r²SCAN predicts that MgZrIrPt (F-43m) has a CIELAB lightness L* of 69, a CIELAB a* of 7, a b* value of 0.00 and a chroma (C*ab) of 7.
r²SCAN predicts that hexagonal TiMo2AlC2 (P63/mmc) has a CIELAB lightness L* of 73, a CIELAB a* of 4, a b* value of -1 and a chroma (C*ab) of 4.